[optB86b-vdW] monolayer of SnSe2 atop a polar In2Te3 monolayer isostructural with α-In2Se3, (2×2)/(√3×√3)R30° supercell, polar layer strained to match, polarization pointing away from SnSe2 on its octahedral side (remark: not checked against measurements): electric potential of the vacuum above relative to the vacuum below = -0.934 V
[HSE06-D3(BJ) on r2SCAN+rVV10 geometries] monolayer Bi2Se3 on a polar monolayer of α-In2Se3, 1×1 on 1×1 cells, the polar layer strained to fit, the polar layer's dipole towards Bi2Se3, which lies on its fourfold side (remark: not checked against measurements): electric potential of the vacuum above relative to the vacuum below = 1.342 V